DFT results

r2SCAN+rVV10 on rev-vdW-DF2 geometries run on pristine Cu(111), ordered monolayer of the phosphonic acid C12H27O3P (R-PO(OH)2 → RPO3* + H2, R = dodecyl), 4.55 molecules per nm², 1 per cell (remark: not checked against measurements) finished: reaction energy per molecule relative to the uncoated surface and gas-phase molecules (negative = favorable) = -1.88 eV, Φ_bare = 4.96 eV